With r2SCAN+rVV10, we obtain for hydroxylated wurtzite ZnO(0001) (5.6 bridging OH nm⁻²) after F substitution of 1.8 OH nm⁻² (1.08 nm² supercell) (remark: from a provisional projection; the polar slab has an unscreened field) a mean F-Zn ICOHP (added F bonded to 3 Zn) of -0.94 eV and a mean F-Zn bond order ICOBI (added F bonded to 3 Zn) of 0.12.